Simulation summary

crystal, symmetry, system, method, remark, result
IrAl, Pm-3m, "randomly placed interstitial N atoms, 2.8 per 100 lattice sites, begun on the site that a learned potential chose", PBEsol, the interstitials may not be on their most stable site; many interstitials left their starting site, density 13.4 g/cm³; volume change from the perfect crystal with as many sites (uncertain by 0.5 points or more) 2.2 %
cubic Rh, No. 225, "random substitution of rhodium by silicon, c = 2.9/100 per lattice site", PBEsol, -, density 12.5 g/cm³; volume change from the perfect crystal with as many sites (uncertain by 0.5 points or more) -0.3 %
"monoclinic HfO2, space group P21/c, doped with aluminum (6.25% of cation sites) and containing 1.56% compensating oxygen vacancies", -, "polar-phase (001) in-plane lattice, ε_∥ = -2%, this phase in its lowest-energy epitaxial orientation, single quasirandom Hf30Al2O63 supercell", r2SCAN+rVV10, -, density 10.079 g/cm³; effective polar phonon frequency 351 cm-1
monoclinic P21/c HfO2 co-doped with La (3.12%) and Ta (3.12%) on the cation sublattice, -, "relaxed lattice parameters and positions (zero stress), one Hf30LaTaO64 SQS, no configurational averaging", r2SCAN+rVV10, -, density 10.074 g/cm³; effective polar phonon frequency 338 cm-1
"Hf0.5Zr0.5O2:La,Ga (P21/c monoclinic), La on 6.25% and Ga on 6.25% of cation sites, compensating vacancies on 3.12% of O sites", -, "relaxed lattice parameters and positions (zero stress), one Hf14Zr14La2Ga2O62 SQS, no configurational averaging", r2SCAN+rVV10, -, density 7.714 g/cm³; effective polar phonon frequency 304 cm-1
tetragonal P42/nmc Hf0.5Zr0.5O2 with Y substituting 6.25% of the cation sites and charge-compensating vacancies on 1.56% of the O sites, -, "polar-phase (001) in-plane lattice, ε_∥ = -3%, this phase in its lowest-energy epitaxial orientation, single quasirandom Hf15Zr15Y2O63 supercell", r2SCAN+rVV10, -, density 8.312 g/cm³; effective polar phonon frequency 230 cm-1
"orthorhombic Pca2₁ ZrO2 with Si on 6.25% of cation sites, the dopants ordered in consecutive neighbouring cation planes perpendicular to the polar phase's b axis", -, fully relaxed Zr30Si2O64 supercell, r2SCAN+rVV10, -, density 5.866 g/cm³; effective polar phonon frequency 286 cm-1
solid Zr(C14H20OSi2)Br2 (C14H20OSi2 has SMILES C[Si](C)(O[Si](C)(C)[c-]1cccc1)[c-]1cccc1), -, "molecular solid, space group: P21/c, formula units per primitive cell: 4", rev-vdW-DF2, -, density 1.921 g/cm³; lattice constant along the unique axis 8.543 Å
wurtzite-structure AlN containing 4.17 at.% beryllium and 4.17 at.% tin relative to total cations, -, "relaxed lattice parameters and positions (zero stress), one Al44Be2Sn2N48 SQS, no configurational averaging", r2SCAN+rVV10, -, density 3.505 g/cm³; effective polar phonon frequency (perpendicular to c) 657 cm-1; effective polar phonon frequency (along c) 608 cm-1
tetragonal (P42/nmc) Hf0.75Zr0.25O2 with uncompensated vacancies on 1.56% of the O sites, -, "stress-free, one quasi-random Hf24Zr8O63 cell", r2SCAN+rVV10, -, density 9.456 g/cm³; effective polar phonon frequency 162 cm-1
cation–anion co-doped tetragonal ZrO2 (P42/nmc) with Al on 3.12% of cation sites and F on 1.56% of anion sites, -, "relaxed lattice parameters and positions (zero stress), one Zr31AlO63F SQS, no configurational averaging", r2SCAN+rVV10, -, density 6.013 g/cm³; effective polar phonon frequency 216 cm-1
wz-ZnO with a cation-site Sr concentration of 33.3%, -, "relaxed lattice parameters and positions (zero stress), one Zn32Sr16O48 SQS, no configurational averaging", r2SCAN+rVV10, -, density 5.265 g/cm³; effective polar phonon frequency (perpendicular to c) 304 cm-1; effective polar phonon frequency (along c) 240 cm-1
tetragonal WSi2, No. 139, "randomly distributed Si vacancies, 5.8 defects per 100 lattice sites, i.e. 9% of the Si sublattice", PBEsol, -, density 9.89 g/cm³; volume change from the perfect crystal with as many sites (uncertain by 0.5 points or more) -1.5 %
solid Rh(C5H7O3)3 (C5H7O3 has SMILES COC(=O)C=C(C)[O-]), -, "hypothetical molecular crystal isostructural with its aluminum counterpart, space group P-1, 2 formula units per primitive cell", rev-vdW-DF2, -, density 1.649 g/cm³
polar orthorhombic (Pca21) Hf0.5Zr0.5O2 with Ge on 6.25% of the cation sites, -, "(111) film at +2% biaxial strain, one quasi-random Hf15Zr15Ge2O64 cell", r2SCAN+rVV10, -, density 7.930 g/cm³; effective polar phonon frequency 270 cm-1
tetragonal P42/nmc Hf0.5Zr0.5O2 with La substituting 6.25% of the cation sites and charge-compensating vacancies on 1.56% of the O sites, -, "polar-phase (111) in-plane lattice, ε_∥ = +1%, this phase in its lowest-energy epitaxial orientation, single quasirandom Hf15Zr15La2O63 supercell", r2SCAN+rVV10, "the tetragonal cell is distorted, and is tetragonal only on average", density 8.048 g/cm³; effective polar phonon frequency 238 cm-1
cubic NiSi2, No. 225, "randomly distributed Ni vacancies, 2.9 defects per 100 lattice sites, i.e. 9% of the Ni sublattice", PBEsol, -, density 4.73 g/cm³; volume change from the perfect crystal with as many sites (uncertain by 0.5 points or more) -1.6 %
"tetragonal (P42/nmc) HfO2 with La on 6.25% of the cation sites, Si on 3.12% of the cation sites and compensating vacancies on 1.56% of the O sites", -, "stress-free, one quasi-random Hf29La2SiO63 cell", r2SCAN+rVV10, "the tetragonal cell is distorted, and is tetragonal only on average", density 10.024 g/cm³
solid Hf(acac)3(OiPr), -, "molecular crystal, space group Pna21, 4 formula units per primitive cell, hypothetical packing copied from the Zr analogue", rev-vdW-DF2, -, density 1.779 g/cm³; shortest lattice constant 8.142 Å; middle lattice constant 8.347 Å; longest lattice constant 29.388 Å
polar Pca2₁ Hf0.5Zr0.5O2 containing Mg on 6.25% of cation sites together with compensating O-site vacancies on 3.12% of O sites, -, "(001) film, +2% biaxial strain, one Hf15Zr15Mg2O62 SQS", r2SCAN+rVV10, -, density 7.675 g/cm³; effective polar phonon frequency 281 cm-1
"Te-doped t-HfO2 (P42/nmc, 12.5% Te on cation sites)", -, "relaxed lattice parameters and positions (zero stress), one Hf28Te4O64 SQS, no configurational averaging", r2SCAN+rVV10, "the tetragonal cell is distorted, and is tetragonal only on average", density 9.841 g/cm³; effective polar phonon frequency 241 cm-1
solid Ga(C7H9O2)3 (C7H9O2 has SMILES CC(=O)C1=C([O-])CCC1), -, "hypothetical molecular crystal isostructural with its aluminum counterpart, space group P21/c, 4 formula units per primitive cell", rev-vdW-DF2, -, density 1.556 g/cm³; lattice constant along the unique axis 15.536 Å
"monoclinic HfO2, space group P21/c, doped with erbium (12.5% of cation sites) and containing 3.12% compensating oxygen vacancies", -, "relaxed lattice parameters and positions (zero stress), one Hf28Er4O62 SQS, no configurational averaging", r2SCAN+rVV10, -, density 9.902 g/cm³; effective polar phonon frequency 336 cm-1
monoclinic P21/c HfO2 co-doped with Al (12.5%) and Nb (12.5%) on the cation sublattice, -, "relaxed lattice parameters and positions (zero stress), one Hf24Al4Nb4O64 SQS, no configurational averaging", r2SCAN+rVV10, -, density 9.022 g/cm³; effective polar phonon frequency 340 cm-1